We ran r2SCAN on the (101) surface of marcasite-type RuP2 (Pnnm) and found that its workfunction is 4.97 eV.

We ran r2SCAN on Ti4SiN3 (R-3m) and found that its K0 is 234 GPa.